Computed values

scalar-relativistic ωB97M-V gives an isolated neutral Ti–Ta atom pair (lowest electronic state found, relative to the separated-atom limit) (remark: not checked against measurements; lacks spin-orbit coupling, which matters here) an interatomic potential at 1.6 Å of 3.648 eV, an interatomic potential at 1.8 Å of -0.108 eV and an interatomic potential at 2 Å of -0.823 eV. scalar-relativistic CCSD(T) predicts that an isolated pair of neutral V and Cu atoms (lowest electronic state found, relative to the separate atoms) (remark: not checked against measurements) has an interatomic potential at 1.5 Å of 6.462 eV, an interatomic potential at 1.6 Å of 3.851 eV, an interatomic potential at 1.8 Å of 0.769 eV and an interatomic potential at 2 Å of -0.723 eV. scalar-relativistic ωB97M-V predicts that an isolated neutral Ca–Sb atom pair (lowest electronic state found, relative to the separated-atom limit) (remark: not checked against measurements) has an interatomic potential at 0.25 Å of 10501.2 eV, an interatomic potential at 0.3 Å of 6885.5 eV, an interatomic potential at 0.35 Å of 4643.9 eV, an interatomic potential at 0.4 Å of 3263.1 eV, an interatomic potential at 0.45 Å of 2372.0 eV and an interatomic potential at 0.5 Å of 1777.0 eV. scalar-relativistic CCSD(T) gives an isolated neutral K–Lu atom pair (lowest electronic state found, relative to the separated-atom limit) (remark: not checked against measurements) an interatomic potential at 0.45 Å of 2509.1 eV, an interatomic potential at 0.5 Å of 1787.0 eV, an interatomic potential at 0.6 Å of 973.6 eV, an interatomic potential at 0.7 Å of 573.7 eV, an interatomic potential at 0.8 Å of 350.3 eV and an interatomic potential at 0.9 Å of 218.7 eV. scalar-relativistic MP2 gives an isolated neutral Ga–Tc atom pair (lowest electronic state found, relative to the separated-atom limit) (remark: not checked against measurements) an interatomic potential at 0.3 Å of 8440.6 eV, an interatomic potential at 0.35 Å of 5675.9 eV, an interatomic potential at 0.4 Å of 3927.2 eV, an interatomic potential at 0.45 Å of 2819.1 eV, an interatomic potential at 0.5 Å of 2073.8 eV and an interatomic potential at 0.6 Å of 1086.2 eV. scalar-relativistic CCSD(T) gives an isolated neutral Mg–W atom pair (lowest electronic state found, relative to the separated-atom limit) (remark: not checked against measurements) an interatomic potential at 0.25 Å of 8433.9 eV, an interatomic potential at 0.3 Å of 5352.3 eV, an interatomic potential at 0.35 Å of 3565.1 eV, an interatomic potential at 0.4 Å of 2476.6 eV, an interatomic potential at 0.45 Å of 1770.7 eV and an interatomic potential at 0.5 Å of 1285.7 eV. scalar-relativistic LDA gives an isolated neutral N–Ta atom pair (lowest electronic state found, relative to the separated-atom limit) (remark: not checked against measurements) an interatomic potential at 0.5 Å of 756.5 eV, an interatomic potential at 0.6 Å of 414.9 eV and an interatomic potential at 0.7 Å of 231.6 eV. scalar-relativistic PBE0 predicts that an isolated neutral Mg–Hf atom pair (lowest electronic state found, relative to the separated-atom limit) (remark: not checked against measurements) has an interatomic potential at 0.6 Å of 681.4 eV, an interatomic potential at 0.7 Å of 393.6 eV and an interatomic potential at 0.8 Å of 243.5 eV. scalar-relativistic PBE0 gives an isolated pair of neutral Be and In atoms (lowest electronic state found, relative to the separate atoms) (remark: not checked against measurements) an interatomic potential at 0.9 Å of 62.24 eV, an interatomic potential at 1 Å of 40.71 eV, an interatomic potential at 1.1 Å of 27.40 eV, an interatomic potential at 1.2 Å of 18.81 eV, an interatomic potential at 1.3 Å of 13.01 eV and an interatomic potential at 1.4 Å of 8.982 eV. scalar-relativistic PBE0 predicts that an isolated neutral Ti–Lu atom pair (lowest electronic state found, relative to the separated-atom limit) (remark: not checked against measurements) has an interatomic potential at 2.2 Å of -0.671 eV. scalar-relativistic CCSD(T) gives an isolated neutral S–Ru atom pair (lowest electronic state found, relative to the separated-atom limit) (remark: not checked against measurements) an interatomic potential at 0.7 Å of 450.7 eV, an interatomic potential at 0.9 Å of 169.6 eV, an interatomic potential at 1 Å of 101.9 eV, an interatomic potential at 1.1 Å of 61.78 eV, an interatomic potential at 1.2 Å of 37.05 eV and an interatomic potential at 1.3 Å of 21.21 eV. scalar-relativistic r2SCAN gives an isolated pair of neutral Mg and In atoms (lowest electronic state found, relative to the separate atoms) (remark: not checked against measurements) an interatomic potential at 1.8 Å of 5.178 eV, an interatomic potential at 2 Å of 2.580 eV, an interatomic potential at 2.2 Å of 0.964 eV, an interatomic potential at 2.4 Å of 0.098 eV, an interatomic potential at 2.6 Å of -0.328 eV and an interatomic potential at 2.8 Å of -0.499 eV. scalar-relativistic LDA predicts that an isolated neutral Kr–I atom pair (lowest electronic state found, relative to the separated-atom limit) (remark: not checked against measurements) has an interatomic potential at 1.3 Å of 79.26 eV, an interatomic potential at 1.4 Å of 55.14 eV, an interatomic potential at 1.5 Å of 38.50 eV, an interatomic potential at 1.6 Å of 27.09 eV, an interatomic potential at 1.8 Å of 13.71 eV and an interatomic potential at 2 Å of 6.778 eV. scalar-relativistic ωB97M-V predicts that an isolated neutral Rb–Pb atom pair (lowest electronic state found, relative to the separated-atom limit) (remark: not checked against measurements; lacks spin-orbit coupling, which matters here) has an interatomic potential at 1.8 Å of 14.64 eV, an interatomic potential at 2 Å of 7.308 eV, an interatomic potential at 2.2 Å of 3.535 eV, an interatomic potential at 2.4 Å of 1.585 eV, an interatomic potential at 2.6 Å of 0.198 eV and an interatomic potential at 2.8 Å of -0.600 eV. scalar-relativistic CCSD(T) gives an isolated pair of neutral Kr and Bi atoms (lowest electronic state found, relative to the separate atoms) (remark: not checked against measurements; lacks spin-orbit coupling, which matters here) an interatomic potential at 1.1 Å of 186.6 eV, an interatomic potential at 1.2 Å of 126.7 eV, an interatomic potential at 1.3 Å of 87.61 eV, an interatomic potential at 1.4 Å of 61.28 eV, an interatomic potential at 1.5 Å of 43.14 eV and an interatomic potential at 1.6 Å of 30.51 eV. scalar-relativistic LDA predicts that an isolated neutral Mg–Os atom pair (lowest electronic state found, relative to the separated-atom limit) (remark: not checked against measurements) has an interatomic potential at 0.25 Å of 8618.0 eV, an interatomic potential at 0.3 Å of 5482.3 eV, an interatomic potential at 0.35 Å of 3666.5 eV, an interatomic potential at 0.4 Å of 2552.3 eV, an interatomic potential at 0.45 Å of 1823.4 eV and an interatomic potential at 0.5 Å of 1320.9 eV. scalar-relativistic LDA gives an isolated neutral Ne–P atom pair (lowest electronic state found, relative to the separated-atom limit) (remark: not checked against measurements) an interatomic potential at 2.4 Å of 0.234 eV, an interatomic potential at 2.6 Å of 0.078 eV, an interatomic potential at 2.8 Å of 0.008 eV and an interatomic potential at 3 Å of -0.019 eV. scalar-relativistic ωB97M-V predicts that an isolated neutral Cl–Ir atom pair (lowest electronic state found, relative to the separated-atom limit) (remark: not checked against measurements; lacks spin-orbit coupling, which matters here) has an interatomic potential at 1.6 Å of 3.728 eV, an interatomic potential at 1.8 Å of -1.392 eV and an interatomic potential at 2 Å of -3.147 eV. scalar-relativistic CCSD(T) predicts that an isolated neutral Y–La atom pair (lowest electronic state found, relative to the separated-atom limit) (remark: not checked against measurements) has an interatomic potential at 0.9 Å of 406.9 eV, an interatomic potential at 1 Å of 272.5 eV, an interatomic potential at 1.1 Å of 185.4 eV, an interatomic potential at 1.2 Å of 126.1 eV, an interatomic potential at 1.3 Å of 86.68 eV and an interatomic potential at 1.4 Å of 58.96 eV. scalar-relativistic CCSD(T) gives an isolated neutral Be–Tc atom pair (lowest electronic state found, relative to the separated-atom limit) (remark: not checked against measurements) an interatomic potential at 0.1 Å of 11641.0 eV, an interatomic potential at 0.125 Å of 8011.9 eV, an interatomic potential at 0.15 Å of 5791.4 eV, an interatomic potential at 0.2 Å of 3390.6 eV, an interatomic potential at 0.25 Å of 2203.7 eV and an interatomic potential at 0.3 Å of 1494.0 eV. scalar-relativistic r2SCAN gives an isolated pair of neutral F and Xe atoms (lowest electronic state found, relative to the separate atoms) (remark: not checked against measurements) an interatomic potential at 0.5 Å of 950.8 eV, an interatomic potential at 0.6 Å of 546.2 eV, an interatomic potential at 0.7 Å of 335.7 eV, an interatomic potential at 0.8 Å of 211.6 eV, an interatomic potential at 0.9 Å of 131.0 eV and an interatomic potential at 1 Å of 79.85 eV. scalar-relativistic Hartree-Fock gives an isolated pair of neutral Be and Au atoms (lowest electronic state found, relative to the separate atoms) (remark: not checked against measurements) an interatomic potential at 0.45 Å of 703.0 eV, an interatomic potential at 0.5 Å of 516.5 eV, an interatomic potential at 0.6 Å of 296.0 eV, an interatomic potential at 0.7 Å of 178.8 eV, an interatomic potential at 0.8 Å of 110.8 eV and an interatomic potential at 0.9 Å of 68.03 eV. scalar-relativistic Hartree-Fock gives an isolated neutral Y–Mo atom pair (lowest electronic state found, relative to the separated-atom limit) (remark: not checked against measurements) an interatomic potential at 1.3 Å of 52.60 eV, an interatomic potential at 1.4 Å of 34.23 eV, an interatomic potential at 1.5 Å of 22.50 eV, an interatomic potential at 1.6 Å of 14.79 eV, an interatomic potential at 1.8 Å of 6.826 eV and an interatomic potential at 2 Å of 3.701 eV. scalar-relativistic CCSD(T) predicts that an isolated neutral F–Na atom pair (lowest electronic state found, relative to the separated-atom limit) (remark: not checked against measurements) has an interatomic potential at 0.1 Å of 7567.8 eV, an interatomic potential at 0.15 Å of 3916.4 eV, an interatomic potential at 0.2 Å of 2367.5 eV, an interatomic potential at 0.25 Å of 1549.3 eV, an interatomic potential at 0.3 Å of 1047.7 eV and an interatomic potential at 0.35 Å of 721.2 eV.